Simulation summary

Within DFT (PBE), cubic Fe1 O6 Os1 Sr2 (#225) is found to have a volume per atom of 12.5 Å³ per atom. fluorite-type SrCl₂ (+2% biaxial strain in the (001) plane, other dimensions held) was studied in DFT (PBE), where its directionally averaged hole effective mass (harmonic mean) equals 1.130 m_0, its total energy per atom referenced to zero strain equals 5.795 meV per atom and its ⟨σ_∥⟩ (tension positive) equals 1.526 GPa.